Simulation summary

* amorphous In-Ga-Zn-O (In:Ga:Zn = 1:1:4), O atom (bonded to 2 Ga and 2 Zn at 1.87 to 2.08 Å), undefected host, quenched structure no. 2: DFT (r2SCAN) (remark: such values missed their lab check; a learned potential made the glass) quadrupole coupling C_Q of ¹⁷O -2.32 MHz, field-gradient asymmetry η 0.71
* tetragonal (P42/nmc) Hf0.5Zr0.5O2 with B on 6.25% of the cation sites and compensating vacancies on 1.56% of the O sites, stress-free, one quasi-random Hf15Zr15B2O63 cell: hybrid DFT (HSE06) (remark: not checked against measurements; the tetragonal cell is distorted, and is tetragonal only on average) mean optical permittivity 4.44